Calculated properties

When TiTaAgAl (space group Pmmm, no. 47) (on the lattice of TiTaRuAl) is calculated with DFT (r2SCAN), the near-Fermi-level density of states (DOS, window half-width ≈ 0.2 eV) is 0.887 states/eV per atom, the mean Fermi velocity ⟨vF⟩ is 4.218 10⁵ m/s, the ħω_p (directional average) is 5.849 eV and the ρ × λ (directional average) is 7.101 10⁻¹⁶ Ω m².

When CaZnAg4 (space group F-43m, no. 216) (on the lattice of CaMgAg4) is calculated with WC, the near-Fermi-level density of states (DOS, window half-width ≈ 0.2 eV) is 0.495 states/eV per atom.

We ran DFT (r2SCAN) on RhPt5 (space group C2/m) (+3.6% uniaxial strain along [100], other dimensions held) and found that its near-Fermi-level density of states (DOS, window half-width ≈ 0.2 eV) is 1.883 states/eV per atom, its E_strained − E_unstrained is 20.16 meV per atom and its σ (uniaxial, tension positive) is 11.17 GPa.

When TiPt2Ni (space group I-4m2) is calculated with DFT (LDA), the near-Fermi-level density of states (DOS, window half-width ≈ 0.2 eV) is 0.728 states/eV per atom and the mean Fermi velocity ⟨vF⟩ is 2.519 10⁵ m/s.

When FeB-type titanium monosilicide is calculated with LAK, the near-Fermi-level density of states (DOS, window half-width ≈ 0.2 eV) is 0.269 states/eV per atom.

We ran DFT (LDA) on W2IrRu (space group I4/mmm, no. 139) (on the lattice of W2IrCo) and found that its near-Fermi-level density of states (DOS, window half-width ≈ 0.2 eV) is 0.700 states/eV per atom and its mean Fermi velocity ⟨vF⟩ is 6.814 10⁵ m/s.

When La2Ag3AuSi4 (space group C222, no. 21) (at 1.5 GPa) is calculated with r2SCAN+SOC, the near-Fermi-level density of states (DOS, window half-width ≈ 0.2 eV) is 0.237 states/eV per atom.

When ordered HfTa0.5Nb0.5C2 (space group P2/m, no. 10) (on the lattice of Ti2TaNbC4) is calculated with hybrid DFT (HSE06), the near-Fermi-level density of states (DOS, window half-width ≈ 0.2 eV) is 0.233 states/eV per atom.

When W3Rh (space group Pm-3n) is calculated with LDA (VWN), the near-Fermi-level density of states (DOS, window half-width ≈ 0.2 eV) is 1.143 states/eV per atom.

We ran optPBE-vdW on HfMo2CN2 (space group I4mm, no. 107) (on the lattice of HfNb2CN2) and found that its near-Fermi-level density of states (DOS, window half-width ≈ 0.2 eV) is 0.493 states/eV per atom.

We ran WC on Hf2TiN2 (space group R-3m, no. 166) and found that its near-Fermi-level density of states (DOS, window half-width ≈ 0.2 eV) is 0.496 states/eV per atom.

When YAu5 (space group F-43m, no. 216) is calculated with AM05+U, the near-Fermi-level density of states (DOS, window half-width ≈ 0.2 eV) is 0.499 states/eV per atom.